| compound | space group | system | method | remark | result |
|---|---|---|---|---|---|
| baddeleyite (zirconia) | - | Cl–Al defect pair (Cl_O–Al_Zr), charge -1, spin 1/2, on the O site with 3 Zr at a mean 2.09 Å, about C1 symmetry, nucleus: Cl with 1 Al at 2.33 Å and 2 Zr at 2.52 to 2.53 Å, part of the defect, 2.52 Å from the atom with the most spin | HSE06 | - | quadrupole coupling eQVzz/h of ³⁵Cl -15.4 MHz; field-gradient asymmetry η 0.78; net spin on the atom (in its Voronoi cell) 0.010 electrons; net d spin on the atom (in its PAW sphere) 0.002 electrons |
| 4H-silicon carbide | P63mc | Cl–B defect pair (Cl_C–B_Si), 4H polytype, charge -1, spin 1/2, on the hexagonal site of C and the quasi-cubic site of Si, about C1 symmetry, nucleus: Cl with 2 Si at 2.14 to 2.44 Å and 1 B at 2.31 Å, part of the defect, 2.44 Å from the atom with the most spin | PBEsol on HSE06 geometries | - | quadrupole coupling eQVzz/h of ³⁵Cl -20.2 MHz; net spin on the atom (in its Voronoi cell) 0.018 electrons |
| α-alumina | R-3c | Cl–Cl defect pair (Cl_O–Cl_O), charge +1, spin 1/2, about C1 symmetry, nucleus: Cl with 3 Al at 2.13 to 2.31 Å, part of the defect, 2.79 Å from the atom with the most spin | r²SCAN on HSE06 geometries | this charge is never the stable one | quadrupole coupling eQVzz/h of ³⁵Cl -13.6 MHz; net spin on the atom (in its Voronoi cell) 0.000 electrons |